Calculated properties

Chlorine replacing oxygen (Cl_O) in CsAgO (I4/mmm, no. 139) (substitution level 1/12) was studied in r2SCAN+D4 (remark: doubtful: it includes the strain energy of another functional's geometry), where its substitution energy E_sub equals 1.42 eV.